Calculated properties

Within HSE06, rhombohedral Au₄GaSc₂Zn(112̄0) surface (R3̄m) (6.9 Å thin film) (remark: doubtful: it includes the strain energy of another functional's geometry) is found to have a specific surface energy of 1.1 J/m².